Relaxed structures from a DFT study of these cases:
- bis(cyclopentadienyl)nickel adsorbed on Si(100)-(2×1), with one H on each dimer atom
- the reaction Si-H* + NiCp2 → Si-Ni(C5H5)* + CpH (NiCp2 = bis(cyclopentadienyl)nickel) on Si(100)-(2×1), with one H on each dimer atom
- the reaction NiCp2 → NiC10H10* (in which the surface's Si-Si bond parts; NiCp2 = bis(cyclopentadienyl)nickel) on Si(100)-(2×1), with one H on each dimer atom

They can include metastable forms and reference structures, such as a clean host or a free molecule. Learned potentials proposed many of the starting structures, and made any amorphous part.

A slab (C10H34NiSi56, net moment 2 μB), relaxed in r2SCAN+rVV10 with the first 32 atoms held:
101
Lattice="10.8715 0 0 0 10.8715 0 0 0 30" pbc="T T F"
H 0.806 0.806 6.006
H 6.239 0.804 6
H 1.912 1.912 6.006
H 7.35 1.914 6
H 3.524 3.524 6.006
H 8.957 3.522 6
H 4.63 4.63 6.006
H 10.068 4.632 6
H 0.804 6.239 6
H 6.242 6.242 6.006
H 7.348 7.348 6.006
H 1.914 7.35 6
H 3.522 8.957 6
H 8.959 8.959 6.006
H 4.632 10.068 6
H 10.066 10.066 6.006
Si 0 0 6.928
Si 5.436 0 6.928
Si 2.718 2.718 6.928
Si 8.154 2.718 6.928
Si 0 5.436 6.928
Si 5.436 5.436 6.928
Si 2.718 8.154 6.928
Si 8.154 8.154 6.928
Si 4.077 1.359 8.287
Si 9.513 1.359 8.287
Si 1.359 4.077 8.287
Si 6.795 4.077 8.287
Si 4.077 6.795 8.287
Si 9.513 6.795 8.287
Si 1.359 9.513 8.287
Si 6.795 9.513 8.287
Si 8.131 0.023 9.644
Si 5.459 2.695 9.644
Si 10.848 2.742 9.643
Si 8.178 5.413 9.643
Si 2.694 5.46 9.644
Si 0.024 8.13 9.644
Si 5.412 8.177 9.643
Si 2.741 10.848 9.643
Si 1.359 1.359 10.916
Si 4.076 4.078 10.918
Si 6.795 6.795 10.916
Si 9.514 9.512 10.918
Si 6.795 1.359 11.084
Si 9.513 4.078 11.084
Si 1.359 6.795 11.086
Si 4.076 9.512 11.084
Si 0.001 0.001 12.232
Si 2.717 2.717 12.232
Si 5.437 5.437 12.232
Si 8.153 8.153 12.232
Si 5.435 -0.001 12.484
Si 8.155 2.719 12.484
Si 0 5.436 12.487
Si 2.718 8.154 12.487
Si 9.59 1.284 13.723
Si 4 1.435 13.723
Si 1.435 3.998 13.727
Si 6.719 4.154 13.723
Si 4.156 6.719 13.727
Si 9.434 6.87 13.727
Si 6.87 9.435 13.723
Si 1.284 9.592 13.727
Si 2.213 0.51 14.947
Si 0.506 2.209 14.947
Si 4.932 3.222 14.94
Si 3.23 4.924 14.938
Si 7.644 5.941 14.947
Si 5.946 7.649 14.947
Si 10.36 8.666 14.937
Si 8.658 10.368 14.94
H 2.597 0.135 16.34
H 0.121 2.583 16.34
H 5.307 2.847 16.337
H 2.854 5.299 16.331
H 8.019 5.557 16.341
H 5.571 8.033 16.34
H 10.736 8.291 16.331
H 8.283 10.742 16.337
H 0.086 5.523 16.567
H 2.628 8.064 16.565
C 0.079 5.519 17.648
C 2.637 8.071 17.646
H 4.164 6.519 18.146
H 9.429 7.076 18.147
H 1.628 3.991 18.154
H 1.086 9.597 18.151
C 0.894 4.709 18.485
C 10.143 6.338 18.481
C 3.449 7.255 18.48
C 1.823 8.882 18.483
Ni 1.36 6.796 18.841
C 0.59 5.03 19.836
C 10.46 6.037 19.833
C 3.135 7.561 19.832
C 2.129 8.565 19.833
H 1.055 4.598 20.709
H 10.029 6.507 20.704
H 3.568 7.095 20.703
H 1.664 8.996 20.706

A slab (C10H34NiSi56), relaxed in r2SCAN+rVV10 with the first 32 atoms held:
101
Lattice="10.8715 0 0 0 10.8715 0 0 0 30" pbc="T T F"
H 0.806 0.806 6.006
H 6.239 0.804 6
H 1.912 1.912 6.006
H 7.35 1.914 6
H 3.524 3.524 6.006
H 8.957 3.522 6
H 4.63 4.63 6.006
H 10.068 4.632 6
H 0.804 6.239 6
H 6.242 6.242 6.006
H 7.348 7.348 6.006
H 1.914 7.35 6
H 3.522 8.957 6
H 8.959 8.959 6.006
H 4.632 10.068 6
H 10.066 10.066 6.006
Si 0 0 6.928
Si 5.436 0 6.928
Si 2.718 2.718 6.928
Si 8.154 2.718 6.928
Si 0 5.436 6.928
Si 5.436 5.436 6.928
Si 2.718 8.154 6.928
Si 8.154 8.154 6.928
Si 4.077 1.359 8.287
Si 9.513 1.359 8.287
Si 1.359 4.077 8.287
Si 6.795 4.077 8.287
Si 4.077 6.795 8.287
Si 9.513 6.795 8.287
Si 1.359 9.513 8.287
Si 6.795 9.513 8.287
Si 8.13 0.026 9.643
Si 5.461 2.695 9.645
Si 10.858 2.737 9.644
Si 8.162 5.418 9.644
Si 2.695 5.461 9.645
Si 0.026 8.131 9.643
Si 5.418 8.162 9.644
Si 2.737 10.858 9.644
Si 1.376 1.376 10.944
Si 4.081 4.081 10.918
Si 9.516 9.516 10.911
Si 6.775 6.775 10.952
Si 6.796 1.361 11.086
Si 9.505 4.076 11.055
Si 1.361 6.796 11.086
Si 4.076 9.505 11.055
Si 0.003 0.004 12.233
Si 8.155 8.155 12.224
Si 2.746 2.746 12.267
Si 5.408 5.409 12.291
Si 8.164 2.731 12.475
Si 10.849 5.428 12.454
Si 2.731 8.165 12.475
Si 5.428 10.85 12.454
Si 9.588 1.286 13.721
Si 4.018 1.409 13.711
Si 1.408 4.018 13.71
Si 9.439 6.874 13.709
Si 6.873 9.439 13.709
Si 1.286 9.588 13.722
Si 6.737 4.143 13.754
Si 4.142 6.737 13.754
Si 2.213 0.508 14.937
Si 0.507 2.213 14.937
Si 10.364 8.661 14.933
Si 8.661 10.364 14.933
Si 7.664 5.956 14.95
Si 5.956 7.664 14.95
Si 5.395 2.733 15.077
Si 2.731 5.394 15.076
H 6.367 1.755 15.668
H 1.753 6.366 15.666
H 2.584 0.134 16.337
H 0.134 2.584 16.337
H 8.089 5.602 16.337
H 5.602 8.089 16.337
H 10.729 8.288 16.332
H 8.287 10.729 16.332
C 4.515 3.414 16.642
C 3.412 4.516 16.641
H 4.088 2.485 17.043
H 2.484 4.087 17.043
C 5.555 3.973 17.597
C 3.969 5.557 17.595
H 6.508 3.474 17.736
H 3.47 6.51 17.731
C 5.377 5.38 17.762
H 6.121 6.124 18.01
Ni 4.489 4.497 19.179
H 2.924 2.249 19.935
C 3.451 3.106 20.326
H 1.914 4.723 20.297
C 2.922 4.407 20.521
H 5.519 2.323 20.671
C 4.825 3.148 20.719
C 3.95 5.234 21.089
C 5.114 4.45 21.228
H 3.843 6.275 21.353
H 6.067 4.782 21.609

A slab (C10H34NiSi56, net moment 2 μB), relaxed in r2SCAN+rVV10 with the first 32 atoms held:
101
Lattice="10.8715 0 0 0 10.8715 0 0 0 30" pbc="T T F"
H 0.806 0.806 6.006
H 6.239 0.804 6
H 1.912 1.912 6.006
H 7.35 1.914 6
H 3.524 3.524 6.006
H 8.957 3.522 6
H 4.63 4.63 6.006
H 10.068 4.632 6
H 0.804 6.239 6
H 6.242 6.242 6.006
H 7.348 7.348 6.006
H 1.914 7.35 6
H 3.522 8.957 6
H 8.959 8.959 6.006
H 4.632 10.068 6
H 10.066 10.066 6.006
Si 0 0 6.928
Si 5.436 0 6.928
Si 2.718 2.718 6.928
Si 8.154 2.718 6.928
Si 0 5.436 6.928
Si 5.436 5.436 6.928
Si 2.718 8.154 6.928
Si 8.154 8.154 6.928
Si 4.077 1.359 8.287
Si 9.513 1.359 8.287
Si 1.359 4.077 8.287
Si 6.795 4.077 8.287
Si 4.077 6.795 8.287
Si 9.513 6.795 8.287
Si 1.359 9.513 8.287
Si 6.795 9.513 8.287
Si 8.131 0.024 9.644
Si 5.459 2.696 9.643
Si 10.848 2.741 9.644
Si 8.176 5.413 9.643
Si 2.695 5.46 9.644
Si 0.025 8.131 9.643
Si 5.412 8.177 9.644
Si 2.741 10.847 9.643
Si 1.358 1.356 10.915
Si 4.078 4.079 10.918
Si 6.793 6.794 10.918
Si 9.516 9.514 10.915
Si 6.794 1.361 11.084
Si 9.511 4.078 11.083
Si 1.362 6.797 11.086
Si 4.075 9.51 11.086
Si 2.718 2.715 12.226
Si 5.436 5.436 12.239
Si 8.157 8.154 12.226
Si 0.002 10.87 12.237
Si 5.434 0 12.481
Si 8.153 2.719 12.486
Si 0 5.438 12.481
Si 2.718 8.154 12.495
Si 9.588 1.284 13.725
Si 3.996 1.432 13.72
Si 1.434 3.998 13.713
Si 6.719 4.153 13.732
Si 4.155 6.717 13.738
Si 9.439 6.876 13.72
Si 6.874 9.438 13.713
Si 1.281 9.591 13.738
Si 2.208 0.514 14.95
Si 0.505 2.216 14.94
Si 4.926 3.216 14.942
Si 3.219 4.916 14.94
Si 7.656 5.946 14.942
Si 5.955 7.653 14.941
Si 10.357 8.664 14.95
Si 8.656 10.367 14.94
H 2.584 0.152 16.347
H 0.13 2.603 16.333
H 5.296 2.833 16.337
H 2.826 5.272 16.335
H 8.038 5.576 16.338
H 5.6 8.046 16.335
H 10.719 8.289 16.348
H 8.269 10.743 16.333
H 2.956 7.918 16.425
H 5.467 5.41 17.205
C 2.784 8.078 17.48
H 1.186 6.592 17.956
H 4.257 9.676 17.991
C 5.294 5.571 18.258
C 1.848 7.378 18.287
C 3.47 9.007 18.306
H 3.665 4.117 18.722
H 6.736 7.2 18.756
Ni 3.85 6.999 19.029
C 4.343 4.886 19.06
C 5.967 6.515 19.078
C 1.951 7.88 19.612
C 2.954 8.886 19.624
C 4.43 5.405 20.38
C 5.433 6.412 20.391
H 1.383 7.54 20.464
H 3.281 9.446 20.486
H 3.827 5.101 21.221
H 5.725 7.007 21.242

A slab (C10H34NiSi56), relaxed in r2SCAN+rVV10 with the first 32 atoms held:
101
Lattice="10.8715 0 0 0 10.8715 0 0 0 30" pbc="T T F"
H 0.806 0.806 6.006
H 6.239 0.804 6
H 1.912 1.912 6.006
H 7.35 1.914 6
H 3.524 3.524 6.006
H 8.957 3.522 6
H 4.63 4.63 6.006
H 10.068 4.632 6
H 0.804 6.239 6
H 6.242 6.242 6.006
H 7.348 7.348 6.006
H 1.914 7.35 6
H 3.522 8.957 6
H 8.959 8.959 6.006
H 4.632 10.068 6
H 10.066 10.066 6.006
Si 0 0 6.928
Si 5.436 0 6.928
Si 2.718 2.718 6.928
Si 8.154 2.718 6.928
Si 0 5.436 6.928
Si 5.436 5.436 6.928
Si 2.718 8.154 6.928
Si 8.154 8.154 6.928
Si 4.077 1.359 8.287
Si 9.513 1.359 8.287
Si 1.359 4.077 8.287
Si 6.795 4.077 8.287
Si 4.077 6.795 8.287
Si 9.513 6.795 8.287
Si 1.359 9.513 8.287
Si 6.795 9.513 8.287
Si 8.134 0.022 9.641
Si 5.458 2.698 9.642
Si 10.85 2.742 9.64
Si 8.177 5.414 9.648
Si 2.694 5.462 9.645
Si 0.028 8.129 9.646
Si 5.409 8.174 9.64
Si 2.739 10.847 9.647
Si 1.356 1.364 10.918
Si 4.077 4.082 10.918
Si 6.782 6.792 10.919
Si 9.519 9.514 10.915
Si 6.797 1.359 11.074
Si 9.531 4.086 11.083
Si 1.364 6.796 11.095
Si 4.063 9.491 11.083
Si 2.716 2.728 12.23
Si 8.152 8.15 12.216
Si 0.008 10.87 12.237
Si 5.42 5.44 12.252
Si 5.429 10.854 12.45
Si 8.167 2.724 12.461
Si 0.022 5.436 12.505
Si 2.714 8.14 12.522
Si 9.592 1.298 13.708
Si 3.994 1.406 13.678
Si 6.737 4.15 13.701
Si 9.439 6.883 13.714
Si 6.864 9.438 13.693
Si 1.481 4.016 13.762
Si 4.141 6.694 13.788
Si 1.271 9.587 13.754
Si 2.214 0.517 14.941
Si 0.51 2.219 14.935
Si 4.978 3.148 14.884
Si 7.658 5.942 14.929
Si 5.961 7.652 14.934
Si 10.312 8.695 14.939
Si 8.629 10.396 14.908
Si 3.294 4.861 15.082
H 1.345 6.485 15.863
H 5.436 2.668 16.221
H 2.623 0.18 16.338
H 0.13 2.585 16.335
H 8.041 5.567 16.326
H 5.628 8.062 16.33
H 8.24 10.77 16.302
H 10.558 8.344 16.357
H 3.082 8.424 16.522
H 2.188 4.34 16.56
C 1.668 6.69 16.887
C 2.281 8.009 17.119
H 5.863 4.817 17.331
Ni 3.03 5.282 17.28
C 0.612 6.583 17.91
C 5.003 4.94 17.971
H 10.804 5.747 17.996
H 4.204 2.855 18.136
C 1.68 8.587 18.195
H 4.941 7.135 18.342
C 4.125 3.896 18.407
C 4.524 6.154 18.499
H 1.928 9.549 18.623
C 0.641 7.703 18.683
C 3.135 4.465 19.255
C 3.355 5.857 19.276
H 10.868 7.91 19.527
H 2.321 3.938 19.727
H 2.724 6.591 19.752

A slab (C10H34NiSi56), relaxed in r2SCAN+rVV10 with the first 32 atoms held:
101
Lattice="10.8715 0 0 0 10.8715 0 0 0 30" pbc="T T F"
H 0.806 0.806 6.006
H 6.239 0.804 6
H 1.912 1.912 6.006
H 7.35 1.914 6
H 3.524 3.524 6.006
H 8.957 3.522 6
H 4.63 4.63 6.006
H 10.068 4.632 6
H 0.804 6.239 6
H 6.242 6.242 6.006
H 7.348 7.348 6.006
H 1.914 7.35 6
H 3.522 8.957 6
H 8.959 8.959 6.006
H 4.632 10.068 6
H 10.066 10.066 6.006
Si 0 0 6.928
Si 5.436 0 6.928
Si 2.718 2.718 6.928
Si 8.154 2.718 6.928
Si 0 5.436 6.928
Si 5.436 5.436 6.928
Si 2.718 8.154 6.928
Si 8.154 8.154 6.928
Si 4.077 1.359 8.287
Si 9.513 1.359 8.287
Si 1.359 4.077 8.287
Si 6.795 4.077 8.287
Si 4.077 6.795 8.287
Si 9.513 6.795 8.287
Si 1.359 9.513 8.287
Si 6.795 9.513 8.287
Si 8.161 0.01 9.64
Si 5.429 2.707 9.637
Si 10.849 2.743 9.645
Si 8.18 5.415 9.637
Si 5.412 8.176 9.639
Si 2.74 10.849 9.645
Si 2.697 5.448 9.652
Si 0.021 8.141 9.655
Si 1.359 1.36 10.922
Si 6.799 6.797 10.907
Si 6.791 1.357 11.005
Si 4.042 4.053 10.967
Si 9.552 9.539 10.973
Si 9.516 4.087 11.078
Si 1.358 6.79 11.076
Si 4.072 9.505 11.077
Si 5.429 5.444 12.221
Si 8.167 8.147 12.229
Si 0.044 0.054 12.319
Si 2.676 2.672 12.313
Si 8.095 2.728 12.402
Si 5.484 10.866 12.412
Si 0.015 5.433 12.493
Si 2.701 8.151 12.48
Si 9.49 1.348 13.678
Si 4.088 1.388 13.688
Si 6.724 4.167 13.698
Si 4.145 6.715 13.711
Si 9.451 6.878 13.728
Si 6.863 9.424 13.699
Si 1.389 3.98 13.802
Si 1.339 9.602 13.794
Si 4.956 3.216 14.916
Si 3.241 4.917 14.937
Si 7.652 5.948 14.93
Si 5.938 7.639 14.927
Si 10.356 8.686 14.948
Si 8.632 10.382 14.906
Si 2.848 0.007 15.114
Si 10.773 2.676 15.119
H 0.188 0.416 15.841
H 3.788 9.913 15.763
H 9.897 3.637 15.86
H 2.604 2.154 16.213
C 0.575 1.345 16.303
H 5.334 2.845 16.316
H 2.938 5.331 16.338
H 8.006 5.565 16.329
H 5.577 8.014 16.327
H 8.254 10.752 16.305
C 2.111 1.198 16.431
H 10.674 8.324 16.363
C 0.1 1.315 17.741
H 1.026 5.007 17.669
C 2.298 0.864 17.898
H 9.912 1.348 17.973
H 3.255 0.532 18.285
H 3.502 4.235 18.42
C 1.048 0.568 18.516
C 1.29 4.475 18.57
Ni 1.373 2.414 18.754
C 2.587 4.076 18.969
H 0.867 10.837 19.397
C 0.376 4.035 19.586
H 10.177 4.169 19.564
C 2.477 3.416 20.241
C 1.119 3.43 20.634
H 3.298 2.995 20.8
H 0.711 3.002 21.536

A slab (C10H34NiSi56), relaxed in r2SCAN+rVV10 with the first 32 atoms held:
101
Lattice="10.8715 0 0 0 10.8715 0 0 0 30" pbc="T T F"
H 0.806 0.806 6.006
H 6.239 0.804 6
H 1.912 1.912 6.006
H 7.35 1.914 6
H 3.524 3.524 6.006
H 8.957 3.522 6
H 4.63 4.63 6.006
H 10.068 4.632 6
H 0.804 6.239 6
H 6.242 6.242 6.006
H 7.348 7.348 6.006
H 1.914 7.35 6
H 3.522 8.957 6
H 8.959 8.959 6.006
H 4.632 10.068 6
H 10.066 10.066 6.006
Si 0 0 6.928
Si 5.436 0 6.928
Si 2.718 2.718 6.928
Si 8.154 2.718 6.928
Si 0 5.436 6.928
Si 5.436 5.436 6.928
Si 2.718 8.154 6.928
Si 8.154 8.154 6.928
Si 4.077 1.359 8.287
Si 9.513 1.359 8.287
Si 1.359 4.077 8.287
Si 6.795 4.077 8.287
Si 4.077 6.795 8.287
Si 9.513 6.795 8.287
Si 1.359 9.513 8.287
Si 6.795 9.513 8.287
Si 8.129 0.026 9.64
Si 5.452 2.7 9.64
Si 10.849 2.743 9.645
Si 8.177 5.413 9.647
Si 2.695 5.459 9.645
Si 0.033 8.12 9.636
Si 5.412 8.176 9.645
Si 2.74 10.852 9.65
Si 1.365 1.374 10.927
Si 4.074 4.078 10.924
Si 6.789 6.79 10.922
Si 9.52 9.504 10.89
Si 6.788 1.367 11.072
Si 9.519 4.081 11.089
Si 1.362 6.791 11.09
Si 4.072 9.506 11.089
Si 5.433 5.427 12.247
Si 8.165 8.155 12.21
Si 0.006 10.853 12.205
Si 2.711 2.745 12.262
Si 5.428 0.013 12.47
Si 8.145 2.725 12.472
Si 0.01 5.435 12.502
Si 2.726 8.134 12.5
Si 9.577 1.262 13.666
Si 3.999 1.446 13.729
Si 6.721 4.154 13.741
Si 9.435 6.877 13.717
Si 6.879 9.449 13.677
Si 1.283 9.582 13.715
Si 1.448 4.03 13.79
Si 4.144 6.679 13.756
Si 2.201 0.506 14.93
Si 0.474 2.183 14.891
Si 7.644 5.964 14.943
Si 5.95 7.68 14.898
Si 10.354 8.673 14.929
Si 8.651 10.372 14.917
Si 4.935 3.22 14.963
Si 3.214 4.938 15.117
H 2.558 0.14 16.335
H 10.855 2.462 16.268
H 5.353 2.765 16.32
H 8.02 5.607 16.345
H 2.846 6.388 16.262
H 5.615 8.14 16.272
H 10.726 8.308 16.329
H 8.27 10.765 16.307
H 0.088 4.798 16.66
H 5.184 5.806 16.744
Ni 2.796 5.365 17.303
C 0.773 4.87 17.491
H 1.598 2.791 17.674
C 4.723 5.734 17.732
C 1.564 3.808 18.026
H 0.545 7.006 18.109
H 4.404 7.932 18.193
H 5.508 3.686 18.315
C 1 6.043 18.277
C 4.764 6.973 18.535
C 5.337 4.712 18.604
C 2.337 4.35 19.072
C 1.975 5.736 19.235
H 3.07 3.826 19.662
C 5.307 6.693 19.747
C 5.668 5.288 19.788
H 2.416 6.414 19.946
H 6.134 4.791 20.629
H 5.448 7.394 20.559

A slab (C5H28NiSi56), relaxed in r2SCAN+rVV10 with the first 32 atoms held:
90
Lattice="10.8715 0 0 0 10.8715 0 0 0 30" pbc="T T F"
H 0.806 0.806 6.006
H 6.239 0.804 6
H 1.912 1.912 6.006
H 7.35 1.914 6
H 3.524 3.524 6.006
H 8.957 3.522 6
H 4.63 4.63 6.006
H 10.068 4.632 6
H 0.804 6.239 6
H 6.242 6.242 6.006
H 7.348 7.348 6.006
H 1.914 7.35 6
H 3.522 8.957 6
H 8.959 8.959 6.006
H 4.632 10.068 6
H 10.066 10.066 6.006
Si 0 0 6.928
Si 5.436 0 6.928
Si 2.718 2.718 6.928
Si 8.154 2.718 6.928
Si 0 5.436 6.928
Si 5.436 5.436 6.928
Si 2.718 8.154 6.928
Si 8.154 8.154 6.928
Si 4.077 1.359 8.287
Si 9.513 1.359 8.287
Si 1.359 4.077 8.287
Si 6.795 4.077 8.287
Si 4.077 6.795 8.287
Si 9.513 6.795 8.287
Si 1.359 9.513 8.287
Si 6.795 9.513 8.287
Si 8.133 0.025 9.644
Si 10.856 2.739 9.64
Si 2.699 5.449 9.647
Si 8.164 5.419 9.639
Si 0.021 8.143 9.639
Si 5.415 8.171 9.641
Si 2.749 10.839 9.636
Si 5.45 2.704 9.663
Si 1.36 1.337 10.903
Si 6.777 6.787 10.933
Si 9.51 9.515 10.925
Si 4.038 4.056 10.965
Si 6.817 1.37 11.089
Si 9.512 4.089 11.056
Si 1.365 6.807 11.058
Si 4.085 9.504 11.078
Si 0.01 0.003 12.233
Si 8.147 8.155 12.234
Si 2.675 2.662 12.284
Si 5.413 5.426 12.267
Si 10.843 5.482 12.433
Si 8.211 2.724 12.486
Si 2.725 8.138 12.478
Si 5.455 10.864 12.461
Si 4.025 1.388 13.722
Si 9.708 1.357 13.749
Si 1.407 4.083 13.66
Si 6.76 4.148 13.712
Si 9.438 6.889 13.732
Si 6.903 9.471 13.722
Si 1.301 9.577 13.703
Si 4.158 6.75 13.782
Si 3.29 4.814 14.754
Si 4.992 3.176 14.904
Si 7.644 5.954 14.939
Si 10.365 8.702 14.922
Si 8.699 10.436 14.911
Si 2.284 0.426 14.961
Si 5.974 7.69 14.957
Si 0.606 2.105 15.217
Ni 1.432 4.176 15.905
H 5.309 2.849 16.328
H 8.004 5.57 16.339
H 10.733 8.369 16.331
H 2.721 10.834 16.315
H 8.315 10.776 16.315
H 5.621 8.058 16.362
H 10.821 1.687 16.505
H 10.27 6.14 16.7
H 1.98 6.894 16.72
C 0.229 5.557 17.059
C 1.587 5.944 17.051
C 0.156 4.244 17.589
C 2.362 4.867 17.634
H 10.123 3.669 17.718
H 3.424 4.887 17.823
C 1.47 3.827 17.974
H 1.73 2.882 18.424

A slab (C5H28NiSi56), relaxed in r2SCAN+rVV10 with the first 32 atoms held:
90
Lattice="10.8715 0 0 0 10.8715 0 0 0 30" pbc="T T F"
H 0.806 0.806 6.006
H 6.239 0.804 6
H 1.912 1.912 6.006
H 7.35 1.914 6
H 3.524 3.524 6.006
H 8.957 3.522 6
H 4.63 4.63 6.006
H 10.068 4.632 6
H 0.804 6.239 6
H 6.242 6.242 6.006
H 7.348 7.348 6.006
H 1.914 7.35 6
H 3.522 8.957 6
H 8.959 8.959 6.006
H 4.632 10.068 6
H 10.066 10.066 6.006
Si 0 0 6.928
Si 5.436 0 6.928
Si 2.718 2.718 6.928
Si 8.154 2.718 6.928
Si 0 5.436 6.928
Si 5.436 5.436 6.928
Si 2.718 8.154 6.928
Si 8.154 8.154 6.928
Si 4.077 1.359 8.287
Si 9.513 1.359 8.287
Si 1.359 4.077 8.287
Si 6.795 4.077 8.287
Si 4.077 6.795 8.287
Si 9.513 6.795 8.287
Si 1.359 9.513 8.287
Si 6.795 9.513 8.287
Si 8.133 0.025 9.643
Si 10.855 2.739 9.639
Si 2.699 5.449 9.647
Si 8.164 5.419 9.64
Si 0.021 8.142 9.638
Si 5.415 8.171 9.641
Si 2.749 10.839 9.636
Si 5.45 2.704 9.663
Si 1.359 1.337 10.902
Si 6.776 6.786 10.934
Si 9.509 9.515 10.924
Si 4.038 4.056 10.965
Si 6.817 1.37 11.089
Si 9.512 4.089 11.056
Si 1.365 6.806 11.058
Si 4.085 9.504 11.078
Si 0.01 0.003 12.231
Si 8.147 8.155 12.233
Si 2.674 2.662 12.284
Si 5.413 5.426 12.267
Si 10.843 5.481 12.433
Si 8.21 2.724 12.485
Si 2.725 8.137 12.477
Si 5.455 10.864 12.461
Si 4.025 1.389 13.722
Si 9.707 1.357 13.746
Si 1.408 4.083 13.661
Si 6.759 4.148 13.712
Si 9.438 6.89 13.731
Si 6.902 9.471 13.721
Si 1.301 9.577 13.7
Si 4.156 6.75 13.783
Si 3.287 4.816 14.76
Si 4.99 3.177 14.905
Si 7.644 5.955 14.939
Si 10.365 8.703 14.92
Si 8.699 10.436 14.91
Si 2.285 0.425 14.959
Si 5.973 7.69 14.957
Si 0.605 2.101 15.215
Ni 1.427 4.173 15.907
H 5.308 2.848 16.328
H 8.006 5.571 16.339
H 10.736 8.373 16.329
H 2.721 10.832 16.313
H 8.316 10.778 16.314
H 5.62 8.059 16.361
H 10.819 1.679 16.501
H 10.288 6.168 16.678
H 2.011 6.868 16.763
C 0.227 5.564 17.048
C 1.593 5.922 17.074
C 0.115 4.247 17.561
H 10.069 3.69 17.664
C 2.333 4.824 17.665
H 3.392 4.817 17.87
C 1.413 3.8 17.972
H 1.644 2.845 18.416

A slab (C10H34NiSi56), relaxed in r2SCAN+rVV10 with the first 32 atoms held:
101
Lattice="10.8715 0 0 0 10.8715 0 0 0 30" pbc="T T F"
H 0.806 0.806 6.005
H 6.239 0.804 6
H 1.912 1.912 6.005
H 7.35 1.914 6
H 3.524 3.524 6.005
H 8.957 3.522 6
H 4.63 4.63 6.005
H 10.068 4.632 6
H 0.804 6.239 6
H 6.242 6.242 6.005
H 7.348 7.348 6.005
H 1.914 7.35 6
H 3.522 8.957 6
H 8.959 8.959 6.005
H 4.632 10.068 6
H 10.066 10.066 6.005
Si 0 0 6.928
Si 5.436 0 6.928
Si 2.718 2.718 6.928
Si 8.154 2.718 6.928
Si 0 5.436 6.928
Si 5.436 5.436 6.928
Si 2.718 8.154 6.928
Si 8.154 8.154 6.928
Si 4.077 1.359 8.287
Si 9.513 1.359 8.287
Si 1.359 4.077 8.287
Si 6.795 4.077 8.287
Si 4.077 6.795 8.287
Si 9.513 6.795 8.287
Si 1.359 9.513 8.287
Si 6.795 9.513 8.287
Si 8.131 0.026 9.642
Si 5.461 2.695 9.645
Si 10.858 2.737 9.644
Si 8.162 5.418 9.644
Si 2.695 5.461 9.645
Si 0.027 8.13 9.643
Si 5.418 8.162 9.643
Si 2.737 10.858 9.644
Si 1.376 1.376 10.944
Si 4.082 4.081 10.918
Si 9.516 9.516 10.911
Si 6.776 6.775 10.951
Si 6.797 1.361 11.086
Si 9.506 4.076 11.055
Si 1.361 6.796 11.086
Si 4.076 9.505 11.055
Si 0.004 0.004 12.233
Si 8.156 8.155 12.224
Si 2.746 2.746 12.267
Si 5.409 5.409 12.29
Si 8.166 2.731 12.474
Si 10.85 5.428 12.454
Si 2.731 8.164 12.475
Si 5.428 10.849 12.453
Si 9.589 1.286 13.721
Si 4.019 1.408 13.71
Si 1.41 4.018 13.711
Si 9.44 6.874 13.709
Si 6.874 9.439 13.709
Si 1.287 9.588 13.721
Si 6.738 4.143 13.752
Si 4.143 6.737 13.754
Si 2.214 0.508 14.937
Si 0.508 2.213 14.937
Si 7.665 5.956 14.95
Si 5.957 7.664 14.95
Si 10.364 8.661 14.933
Si 8.662 10.364 14.932
Si 5.397 2.731 15.074
Si 2.734 5.394 15.077
H 6.369 1.753 15.664
H 1.756 6.366 15.669
H 2.585 0.134 16.337
H 0.135 2.584 16.337
H 8.09 5.602 16.336
H 5.603 8.089 16.337
H 10.73 8.287 16.332
H 8.288 10.729 16.332
C 4.52 3.413 16.639
C 3.418 4.516 16.641
H 4.093 2.485 17.042
H 2.49 4.087 17.044
C 5.563 3.971 17.591
C 3.977 5.556 17.595
H 6.516 3.472 17.727
H 3.478 6.509 17.734
C 5.385 5.378 17.76
H 6.128 6.122 18.009
Ni 4.5 4.489 19.177
H 2.583 2.52 19.904
C 3.28 3.238 20.307
H 5.183 2.079 20.475
H 2.067 5.108 20.461
C 4.651 3.009 20.613
C 3.01 4.603 20.605
C 5.203 4.208 21.169
C 4.192 5.191 21.164
H 6.22 4.336 21.505
H 4.291 6.213 21.496
